crystal; space group; system; theory; density of states within about 0.4 eV of the Fermi energy [states/eV per atom]
Ta2NbC3; C2/m; S substituting for C (site 2 of 2), 1 in 15; PBE; 0.346
NiCu3Al4; P4/mmm, #123; -; PBEsol; 0.240